Q: What does LAK on r²SCAN geometries give for an H atom (neighbours Ga at 1.65 Å (which has 3 O), In at 1.89 Å (4 O); nearest O at 2.80 and 2.82 Å) at an O vacancy holding one H (charge +1; as H on metal; the missing O was bonded to 1 In and 2 Ga; nearest metals Ga at 1.6 Å, In at 2.2 Å, Ga at 2.8 Å, In at 3.4 Å and Ga at 3.6 Å) in a-In-Ga-O (cation ratio In:Ga = 1:1) (remark: such values missed their lab check, which had only other elements; a learned potential made the glass; includes a lasting rearrangement of the glass)?
A: The C_Q(²H) is 0.094 MHz and the electric-field-gradient (EFG) asymmetry η is 0.10.